Simulation summary

| Crystal | Space group | Case | Theory | Remark | net spin magnetic moment per cell [μB] | Maximum site-projected spin moment [μB] |
|---|---|---|---|---|---|---|
| Al2N3Sc | I-4m2, No. 119 | Sn replacing Al, sublattice concentration 1/10 | r²SCAN | doubtful | 0.407 | 0.023 |
| Br4CaRb2 | C2/m, No. 12 | Te replacing Br (next to 2 Ca), sublattice concentration 1/20 | BEEF-vdW | - | 1.01 | 0.426 |
| Al3Ga2N5 | R3m, No. 160 | neutral missing N atom (site 1 of 5), calculated in a cell of 40 atoms | r²SCAN | doubtful | 0.125 | 0.008 |
| TiSn3S2Se6 | P3m1 | neutral Ti-on-Sn antisite (site 2 of 3), 36-atom cell | rVV10 | doubtful | 0.210 | 0.019 |